Computed values

Crystal & Symmetry & Case & Functional & Remark & Result \\
\hline
Ag2 Ca1 Zn2 & #139 & (100) facet, d$_{slab}$ = 4.1 Å & DFT-PBEsol & doubtful & density of states within about 0.2 eV of the Fermi level 0.411 states/eV per atom \\
strontium molybdate & #63 & (100) facet, d$_{slab}$ = 11.4 Å & HSE12 & - & theoretical smallest direct gap 6.181 eV \\